| formula | space group | system | experimental value | functional | remark | result |
|---|---|---|---|---|---|---|
| bismuth iron chromium oxide | R3, #146 | - | - | r2SCAN+U | - | energy difference ΔE = E(AFM) − E(FM) with both states in the same structure -33.1 meV per magnetic atom; change in E_AFM − E_FM per 1% volume expansion 1.41 meV per magnetic atom; volume change on going from antiparallel to parallel spin order 0.30 %; ratio of local moment magnitudes in the ferromagnetic state to those in the antiferromagnetic state 1.02; magnitude of the change in the energy difference between parallel and antiparallel spin configurations on 1% volume expansion 1.41 meV per magnetic atom; magnitude of the volume change needed to make the two magnetic orders degenerate 20.8 % |
| ZnC2O4Cl2 | P-1 | - | - | r2SCAN+D4 | - | atomic volume 19 Å3/atom |
| FeOCl-type zirconium nitride bromide | - | - | - | PBE | - | calculated band gap 1.8 eV |
| kesterite-type CZTSe | - | - | density 5.68 g/cm³ (tetragonal) | r2SCAN+rVV10 | - | volumetric mass density 5.72 g/cc; signed distance to the hull of all other phases (positive above) 8 meV atom⁻¹; cohesive energy E_c 3.49 eV/atom |
| NiCuSb2 | P-3m1 | - | - | r2SCAN | - | E_form -0.1 eV/atom |
| Na2IrO4 | Pbam | - | - | r2SCAN | the magnetic order is undecided | magnetization M 0.1 μB/atom |
| Mn3Co2RhAs3 | Amm2, #38 | - | - | r2SCAN | - | largest site-resolved magnetic moment 3.80 μ_B; saturation magnetisation μ_0M_s 0.91 T; absolute value of the spin polarization at E_F 22 %; ferromagnetic stabilization energy relative to the lowest competing magnetic order 11 meV per magnetic atom |
| PtC6BiTe | P3m1, #156 | - | - | r2SCAN+rVV10 | - | atomic volume 16 Å3/atom |
| Tl2SnTe2 | P-3m1 | - | - | r2SCAN+rVV10 | - | magnetization M 0.0 μB/atom |
| AgZn2InS4 | I-4, #82 | - | Ag0.5In0.5ZnS2 (alloy): optical gap 1.95 eV (solid solution of ZnS and AgInS2) | HSE06 | - | calculated band gap 2.1 eV |
| CsCuHgTe2 | I-4m2 | - | - | r2SCAN | - | volumetric mass density 6.66 g/cc; cohesive energy E_c 2.39 eV/atom |
| Cs5AuP2 | P63/mmc, #194 | - | - | r2SCAN+rVV10 | - | magnetization M 0.0 μB/atom |
| sodium carbide | I41/amd, #141 | - | - | r2SCAN | - | optical dielectric constant calculated with r2SCAN 2.14 |
| SrNi12 | I4/mmm, #139 | double counting: fixed, kelvin: 600 | - | PBEsol+DMFT at 600 K with a fixed double counting | - | magnetic-ion contribution to the states at the poorer edge of the DMFT gap (0 if there is no gap or a wide band sets it) 0.0 % |
| Ni3RhO6 | R3, #146 | - | - | r2SCAN | - | atomic volume 9 Å3/atom |
| Na2PdO2 | Immm, #71 | - | - | r2SCAN+rVV10 | - | E_form -1.2 eV/atom |
| SrPd2Be2 | Fddd | - | - | PBE | - | E_form -0.4 eV/atom |
| Tl2GaF5 | P21/m, #11 | - | - | PBE | - | calculated band gap 4.4 eV |
| Sr2SiS4 | P21, #4 | - | - | r2SCAN+rVV10 | - | magnetization M 0.0 μB/atom |
| Ga4B9N9Se4 | R-3m, #166 | - | - | r2SCAN+rVV10 | - | atomic volume 14 Å3/atom |
| FeNbBr6 | P-1, #2 | - | - | r2SCAN+U | - | atomic volume 28 Å3/atom |
| Lu3AuO | Pm-3m | - | - | r2SCAN | - | bulk modulus B 111 GPa |
| GdXeBr3 | I4132, #214 | - | - | r2SCAN+rVV10 | - | atomic volume 39 Å3/atom |
| zirconium oxysulfide | Pnma, #62 | - | - | PBE | - | calculated minimum direct band gap 1.74 eV |